| crystal | functional | remark | result |
|---|---|---|---|
| amorphous Zn₂₇.₄In₇.₅Ge₆.₆Ga₂.₆O₅₅.₈ | r2SCAN | a learned potential made the glass | ε(0) 13.6 |
| amorphous La80Mg12Sr8 oxynitride with 6% N | r2SCAN with HSE06's shift | a learned potential made the glass | calculated Tauc gap energy E_T 3.38 eV; n at 633 nm 2.099 |
| amorphous GeAsTeS (atomic ratio Ge:As:Te:S = 36:19:6.3:38.7) | a learned potential | - | dens. 3.832 g/cm3; atomic number density ρ_0 37.94 atoms/nm³; average number of nearest neighbors per atom 2.90 |
| amorphous SiCN:H (46 at.% Si, 11 at.% C, 28 at.% N and 15 at.% H, mass density 2.765 g cm⁻³) | r2SCAN | a learned potential made the glass | ε(0) 10.7 |
| amorphous GeAsSe (atomic ratio Ge:As:Se = 35:20:45) | r2SCAN with HSE06's shift | a learned potential made the glass | n at 1550 nm 3.275 |
| amorphous La₁₁.₆Ti₁₀.₉Si₆.₇Hf₆O₆₄.₇ | r2SCAN+rVV10 | a learned potential made the glass | dens. 5.559 g/cm3; Young's modulus 104 GPa; cation coordination number (mean) 6.02; mean bond length ⟨d⟩ 2.171 Å; formation energy E_f -3.51 eV atom⁻¹ |
| amorphous Ta68Si26W6 | r2SCAN | a learned potential made the glass | dens. 13.86 g/cm3; average number of nearest neighbors per atom 12.2; mean bond length ⟨d⟩ 2.898 Å; formation energy E_f -0.178 eV atom⁻¹ |
| glassy (SiO2)0.571(B2O3)0.214(P2O5)0.214 | r2SCAN with HSE06's shift | a learned potential made the glass | calculated Tauc gap energy E_T 7.58 eV; n at 633 nm 1.493 |
| ZrFeNi glass (atomic ratio Zr:Fe:Ni = 55:36:9) | r2SCAN | a learned potential made the glass | dens. 7.073 g/cm3; average number of nearest neighbors per atom 12.3; mean bond length ⟨d⟩ 2.931 Å; formation energy E_f 0.0250 eV atom⁻¹ |
| amorphous GeAsSe (atomic ratio Ge:As:Se = 5:6:89) | r2SCAN | a learned potential made the glass | ε(0) 8.03 |
| amorphous GeSbTeSe (atomic ratio Ge:Sb:Te:Se = 13:42:34:11) | r2SCAN with HSE06's shift | a learned potential made the glass | n at 1550 nm 5.025 |
| amorphous GeAsSe (atomic ratio Ge:As:Se = 25:9:66) | r2SCAN+rVV10 | a learned potential made the glass | dens. 4.214 g/cm3; Young's modulus 15.2 GPa; average number of nearest neighbors per atom 2.59; mean bond length ⟨d⟩ 2.389 Å; formation energy E_f -0.160 eV atom⁻¹ |
| amorphous Si₃₁Mg₁₁.₅O₂₅.₉N₃₁.₇ | r2SCAN+rVV10 | a learned potential made the glass | dens. 2.873 g/cm3; Young's modulus 161 GPa; cation coordination number (mean) 4.18; mean bond length ⟨d⟩ 1.824 Å; formation energy E_f -1.89 eV atom⁻¹ |
| amorphous Si₃₂.₁Ca₇.₅O₃₇.₄N₂₂.₉ | r2SCAN with HSE06's shift | a learned potential made the glass | calculated Tauc gap energy E_T 5.36 eV; n at 633 nm 1.742 |
| amorphous Hf₁₆.₃Al₁₅.₅Ta₃.₅O₆₄.₇ | r2SCAN | a learned potential made the glass | ε(0) 13.9 |
| melt-quenched amorphous Fe55Co13Ta7B25 (at.%) | r2SCAN | a learned potential made the glass | dens. 8.537 g/cm3; average number of nearest neighbors per atom 12.1; mean bond length ⟨d⟩ 2.463 Å; formation energy E_f -0.0304 eV atom⁻¹ |
| amorphous Si37Te40Se23 | r2SCAN | a learned potential made the glass | ε(0) 8.66 |
| amorphous Ta51Mg25Hf24 oxide | r2SCAN+rVV10 | a learned potential made the glass | dens. 7.704 g/cm3; Young's modulus 116 GPa; cation coordination number (mean) 5.83; mean bond length ⟨d⟩ 2.035 Å; formation energy E_f -3.21 eV atom⁻¹ |
| amorphous Ge17As8Te75 | r2SCAN | a learned potential made the glass | ε(0) 21.8 |
| amorphous Ge25Se47S14Te14 | r2SCAN with HSE06's shift | a learned potential made the glass; this method failed a lab check: Tauc gap, between like materials | calculated Tauc gap energy E_T 1.54 eV |
| amorphous In47Zn30Ga23 oxide | r2SCAN with HSE06's shift | a learned potential made the glass | n at 633 nm 2.069 |
| amorphous Ta70Hf17Ti13 oxide | r2SCAN | a learned potential made the glass | ε(0) 18.1 |
| amorphous Hf₃₁.₈La₃.₁O₅₈.₆N₆.₅ | r2SCAN with HSE06's shift | a learned potential made the glass | calculated Tauc gap energy E_T 4.27 eV; n at 633 nm 2.159 |
| amorphous Mo₃Si₂ | r2SCAN | a learned potential made the glass | dens. 7.778 g/cm3; average number of nearest neighbors per atom 12.2; mean bond length ⟨d⟩ 2.767 Å; formation energy E_f -0.114 eV atom⁻¹ |
| amorphous Si₁₈.₆Al₁₁Mg₈.₃O₆₂ | r2SCAN+rVV10 | a learned potential made the glass | dens. 2.649 g/cm3; Young's modulus 90.6 GPa; cation coordination number (mean) 4.26; mean bond length ⟨d⟩ 1.778 Å; formation energy E_f -3.04 eV atom⁻¹ |
| amorphous In₃₆.₇Hf₂.₈O₆₀.₆ | r2SCAN | a learned potential made the glass | ε(0) 16.6 |
| glassy Hf0.55Zr0.31Al0.14O1.22N0.47 | r2SCAN with HSE06's shift | a learned potential made the glass | calculated Tauc gap energy E_T 3.67 eV; n at 633 nm 2.306 |
| CoFeTa glass (atomic ratio Co:Fe:Ta = 65:18:17) | r2SCAN | a learned potential made the glass | dens. 10.71 g/cm3; average number of nearest neighbors per atom 12.6; mean bond length ⟨d⟩ 2.601 Å; formation energy E_f 0.0575 eV atom⁻¹ |
| amorphous Si58H42 at 2.069 g/cm³ | r2SCAN | a learned potential made the glass | ε(0) 11.6 |
| amorphous GeTe (atomic ratio Ge:Te = 47:53) | r2SCAN+rVV10 | a learned potential made the glass | dens. 5.509 g/cm3; Young's modulus 26.0 GPa; average number of nearest neighbors per atom 2.93; mean bond length ⟨d⟩ 2.715 Å; formation energy E_f 0.0622 eV atom⁻¹ |
| amorphous GaGeTeSe (atomic ratio Ga:Ge:Te:Se = 17:10:43:30) | r2SCAN with HSE06's shift | a learned potential made the glass; this method failed a lab check: Tauc gap, between like materials | calculated Tauc gap energy E_T 0.899 eV |
| amorphous Si₃₁.₇Al₁₀.₆O₁₄.₄N₄₃.₃ | r2SCAN | a learned potential made the glass | ε(0) 8.39 |